- RhAg7 (space group Fm-3m, cubic): HISS mean atomic volume 17.0 Å3/atom
- TiCoGa2 (space group Cmcm): PET-OMat-S (machine-learned potential) mean atomic volume 14.4 Å3/atom